Calculated properties

Q: What does r²SCAN+rVV10 give for C2H6/GaAs(110), clean surface (coverage 0.74 per nm², intact)?
A: The shortest nonbonded distance from adsorbate H to surface Ga is 2.52 Å, the largest change in C-H bond length on adsorption is 0.009 Å and the largest change in C-C bond length on adsorption is -0.002 Å.